DFT results

AlInAs2(100) [zincblende (110)] on a CuInSe2(110) substrate by r²SCAN+rVV10 with HSE06 band edges => valence band step from CuInSe2 to AlInAs2 0.177 eV, conduction band step from CuInSe2 to AlInAs2 0.834 eV
ZnO(10-10) on a CaCrO4(110) substrate by r²SCAN+rVV10 with HSE06 band edges => valence band step from CaCrO4 to ZnO 1.48 eV, conduction band step from CaCrO4 to ZnO 0.439 eV
LaSb5O12(10-14) on a cubic CuI(110) substrate by r²SCAN+rVV10 with HSE06 band edges => valence band step from CuI to LaSb5O12 -2.18 eV, conduction band step from CuI to LaSb5O12 -0.0341 eV
AlF3(01-12) on a Ca3SnO(100) substrate, coincidence cell 2 by r²SCAN+rVV10 with HSE06 band edges => valence band step from Ca3SnO to AlF3 -9.44 eV, conduction band step from Ca3SnO to AlF3 1.07 eV
P42/nmc HfO2(100) on P-4m2 AlInAs2(100) [zincblende (110)] by r²SCAN+rVV10 with HSE06 band edges => valence band step from AlInAs2 to HfO2 -4.03 eV, conduction band step from AlInAs2 to HfO2 0.874 eV
Ba3As2O8(0001) on a hexagonal GaN(11-20) substrate by r²SCAN+rVV10 with HSE06 band edges => valence band step from GaN to Ba3As2O8 -2.02 eV, conduction band step from GaN to Ba3As2O8 1.05 eV
F-43m InSb(110) on I4/mmm Sr4P2O(001) by r²SCAN+rVV10 with HSE06 band edges => valence band step from Sr4P2O to InSb 0.795 eV, conduction band step from Sr4P2O to InSb -1.02 eV
P2/c Lu2WO6(100) on P63mc GaN(11-20) by r²SCAN+rVV10 with HSE06 band edges => valence band step from GaN to Lu2WO6 -2.21 eV, conduction band step from GaN to Lu2WO6 -0.671 eV
KLaS2(10-14) on a KNdS2(10-14) substrate by r²SCAN+rVV10 with HSE06 band edges (remark: 4f levels left out) => valence band step from KNdS2 to KLaS2 -0.162 eV, conduction band step from KNdS2 to KLaS2 0.211 eV
AgGaTe2(103) on a monoclinic Ga2O3(100) substrate by r²SCAN+rVV10 with HSE06 band edges => valence band step from Ga2O3 to AgGaTe2 2.65 eV, conduction band step from Ga2O3 to AgGaTe2 -0.462 eV
ZnGeAs2(100) on a Cu2ZnSnS4(100) substrate by r²SCAN+rVV10 with HSE06 band edges => valence band step from Cu2ZnSnS4 to ZnGeAs2 0.538 eV, conduction band step from Cu2ZnSnS4 to ZnGeAs2 0.230 eV
BaMg2Sb2(0001) on a BaZrO3(110) substrate by r²SCAN+rVV10 with HSE06 band edges => valence band step from BaZrO3 to BaMg2Sb2 3.58 eV, conduction band step from BaZrO3 to BaMg2Sb2 0.0691 eV
CsBr(110) on a CdZnTe2(112) [zincblende (110)] substrate by r²SCAN+rVV10 with HSE06 band edges => valence band step from CdZnTe2 to CsBr -2.32 eV, conduction band step from CdZnTe2 to CsBr 1.72 eV
AgAlSe2(110) on an YOF(0001) substrate by r²SCAN+rVV10 with HSE06 band edges => valence band step from YOF to AgAlSe2 2.72 eV, conduction band step from YOF to AgAlSe2 -1.63 eV
InGaSb2(100) [zincblende (110)] on a SiGe(110) substrate by r²SCAN+rVV10 with HSE06 band edges => valence band step from SiGe to InGaSb2 0.0127 eV, conduction band step from SiGe to InGaSb2 -0.883 eV
perovskite CaSnO3(100) on a CuInS2(110) substrate by r²SCAN+rVV10 with HSE06 band edges => valence band step from CuInS2 to CaSnO3 -2.48 eV, conduction band step from CuInS2 to CaSnO3 0.539 eV